First-principles data

We ran PBEsol ΔSCF on r2SCAN+rVV10 geometries on a surface Ga atom (bonded to 3 As, and to O of the adsorbate; 0.5 Å below the adsorbate-free surface's top heavy atom; one of 2 alike) beside intact adsorbed O2 on pristine GaAs (110) facet (adsorption density 0.74 nm⁻²) (remark: its lab check passed, but had no case like this; its calibration, in a metal, may not carry over; a bond of the surface opens) and found that its core-level Ga 2p3/2 binding energy (from the vacuum level of the adsorbate-free surface, calibrated to one measured line) is 1121.91 eV.